* Cs3Sr2CaBi3 (space group Pmmn): r2SCAN+rVV10 magnetic moment per atom 0.00 Bohr magnetons per atom